Computed values

amorphous InGaZnO4 quenched at 270 K/ps, O atom (bonded to 1 In, 1 Ga and 1 Zn; to 2 In, 1 Ga and 1 Zn without the defect; 1.85 Å from the defect) at interstitial H (charge -1; as a hydroxyl; nearest metals Zn at 2.3 Å, In at 2.5 Å, In at 2.6 Å, In at 2.7 Å and In at 2.9 Å) | LAK on r2SCAN geometries (remark: such values missed their lab check; a learned potential made the glass; metals trap two of the electrons, and in HSE06 such forms are almost never as stable as charge +1) | NQCC C_Q for ¹⁷O 4.13 MHz